Calculated properties

Within r2SCAN, YPt2Cu3 in Imm2 is found to have a volume of 15.8 Å³ per atom.

ScRuSb in P-62m was studied in r2SCAN, where its volume equals 18.8 Å³ per atom.

Within r2SCAN, Mg2VGa3 in Cmcm is found to have a volume of 17.4 Å³ per atom.

Sc5Ga3Al in P63/mcm was studied in r2SCAN, where its volume equals 19.7 Å³ per atom.